DFT results

HfMn2P2(100) slab (I4/mmm), thickness t = 5.7 Å by r2SCAN+rVV10 -> magnetic moment 1.28 μB per atom
La3ScO6 (R3) by r2SCAN-L (remark: doubtful: the cell isn't fully relaxed) -> directionally averaged hole effective mass (harmonic mean) 1.992 m₀, excess enthalpy over a mechanical mixture of R-3c La2O3 and R-3c Sc2O3 23.35 meV/atom